Ga4MgO7 in C2/c
functional: r2SCAN+D3(BJ)-ATM
hole effective mass (harmonic mean over directions): 1.387 m₀

BaO4Sr3 in Pm-3m, -1% biaxial strain in the (001) plane
functional: rigid-ion Morse (force field)
strain energy Es: 2.053 meV atom⁻¹
⟨σ∥⟩ (tension positive): -1.874 GPa

Al3As2P in Imm2
functional: DFT-HSE06
calculated band gap: 2.1 eV

HfSiTi in I4/mmm
functional: DFT-HSE06
second-order elastic constant C33: 314.2 GPa
second-order elastic constant C44: 105.8 GPa
Poisson's ratio (Hill): 0.338

Cd2HgMg2Te5 in Imm2, +0.8% biaxial strain in the (100) plane
functional: MACE-MPA-0 (machine-learned potential)
strain energy Es: 0.831 meV atom⁻¹
⟨σ∥⟩ (tension positive): 0.463 GPa

BaBiK in F-43m
functional: RPA@r2SCAN
formation energy: -0.8 eV atom⁻¹

InGa2 in I4/mmm, on the lattice of InSn2
functional: DFT-HSE06
remark: doubtful
DOS within ~0.2 eV of EF: 0.487 states/eV per atom
average vF: 9.808 10⁵ m/s

MgMoO4 (magnesium molybdate) in I41/a
functional: DFT-PBEsol
effective mass of electrons: 1.46 m₀

Al3As4Ga5Sb4 in Amm2, +3% uniaxial strain along [100], other dimensions held
functional: DFT-r2SCAN
minimum optical phonon frequency ω_min at the Γ point (imaginary modes negative): 53.85 cm-1

Br6HgInNa in P312
functional: DFT-PBEsol
remark: doubtful
hole effective mass (harmonic mean over directions): 1.319 m₀

SSe3Sr4 in Pm-3m
functional: DFT-PBEsol
⟨ε∞⟩: 5.276
mean phonon thermal conductivity κph at a temperature of 300 K: 8.223 W/m-K
mean κ_lat of the monoisotopic crystal at T = 300 K: 8.392 W/m-K
polarization-averaged long-wavelength refractive index: 2.297
signed birefringence (nε − nω): 0.000

RhCu2Al3 in P-3m1
functional: BLYP
mean atomic volume: 14 Å3/atom

AlScZr in I4mm
functional: DFT-PBEsol
formation energy: -0.3 eV atom⁻¹

Al2Pt2TaV in P-4m2
functional: SCAN
calculated direct band gap: 0.193 eV

BaGe6Ir2Sr in Amm2
functional: TPSS
remark: doubtful: it includes the strain energy of another functional's geometry
mixing energy relative to BaIrGe3 and SrIrGe3 in the I4mm structure: 1.083 meV atom⁻¹

CaCdNaP in F-43m
functional: PET-OMAD-S (machine-learned potential)
remark: without LO-TO splitting
ω_max(Γ): 191 cm-1

Ca2RuZn6 in P-3m1
functional: DFT-r2SCAN
formation energy: -0.2 eV atom⁻¹

Al2As5Ga2In in Cm
functional: DFT-r2SCAN
average distance from Al to its 4 nearest neighbors: 2.463 Å
average distance from In to its 4 nearest neighbors: 2.615 Å

TaRu2Ti in Fm-3m
functional: DFT-r2SCAN
calculated density: 11.87 g cm⁻³
average distance from each atom to its closest neighbor: 2.695 Å
lattice constant a: 6.224 Å
mean Ti-site bond distance (CN = 8): 2.695 Å

zincblende zinc monoselenide in F-43m, +5.4% shear strain between [110] and [001]
functional: TASK
calculated band gap: 2.7 eV
expt.: unstrained ZnSe (cubic, F-43m): band gap 2.67 eV (300 K)

Al2PSb in Cm
functional: DFT (LDA)
calculated direct band gap: 0.844 eV

ZrTiTe6 in Pm
functional: DFT (LDA)
remark: doubtful: it includes the strain energy of another functional's geometry
formation energy: -0.6 eV atom⁻¹

Au2Cu2InSn in I4mm
functional: DFT-r2SCAN
minimum optical phonon frequency ω_min at the Γ point (imaginary modes negative): 40.08 cm-1

Nb4MoN5 in Amm2
functional: DFT-r2SCAN
formation energy: -1.2 eV atom⁻¹

WC-type molybdenum monocarbide, +1% biaxial strain in the (0001) plane
functional: TM
mean atomic volume: 10 Å3/atom

AlInO3 in Pm-3m, on the lattice of LaAlO3
functional: DFT-PBEsol
DOS within ~0.2 eV of EF: 0.336 states/eV per atom

AlC2MgW4 in P-6m2
functional: r2SCAN+SOC
mean atomic volume: 14 Å3/atom

MnSe (manganese monoselenide) in R-3m
functional: N12
max. atomic spin moment ms: 3.905 Bohr magnetons

Ta2TiW3 in P2/m
functional: MACE-MPA-0 (machine-learned potential)
bulk modulus B0: 256 GPa

OSnZn3 in Pm-3m
functional: DFT-HSE06
DOS within ~0.2 eV of EF: 0.274 states/eV per atom

CaPbZr2O6 in Imm2
functional: DD-PBE0+SOC
calculated band gap: 4.4 eV

TiPtIn in P63/mmc
functional: DFT-HSE06
DOS within ~0.2 eV of EF: 0.440 states/eV per atom
arithmetic mean of the Voigt and Reuss shear moduli: 33.35 GPa
VRH Young's modulus: 93.54 GPa
second-order elastic constant C11: 252.5 GPa
second-order elastic constant C12: 165.1 GPa
second-order elastic constant C13: 86.94 GPa